First-principles data

1. Mg2Be4PN3 (Cm): PBEsol energy of mixing ΔE_mix (reference states: MgBe2N2 and MgBe2P2, both in space group P-3m1) 203.9 meV per atom